| crystal | space group | theory | remark | result |
|---|---|---|---|---|
| LaTi2B2 | I4/mmm | r2SCAN | - | calculated band-gap energy 0.00 eV |
| cubic CaCuBi | F-43m | HSE06 | doubtful: it includes the strain energy of another functional's geometry | formation energy from the elements -0.58 eV/atom |
| hexagonal Ti2RuC | P63/mmc | PBEsol | - | elastic stiffness c33 413.9 GPa; elastic stiffness c44 35.73 GPa; Poisson's ratio (Voigt–Reuss–Hill average) 0.344; longitudinal wave velocity of the polycrystalline aggregate 6.781 km/s; aggregate shear-wave velocity VS 3.304 km/s; ΘD (elastic) 478.7 K |
| tetragonal Mn2Pt3Al | P4mm | PET-OMat-S (machine-learned potential) | without LO-TO splitting | highest optical phonon frequency at Γ 310 cm⁻¹ |